DFT (r2SCAN) run on Zr4HfCN4 (space group No. 107), Pb(Zr) (site 3 of 4), 1 out of 20 finished: substitution energy E_sub = 7.02 eV
hybrid DFT (HSE06) run on SnSrF6 (space group No. 166) finished: V/N = 14.1 Å³ per atom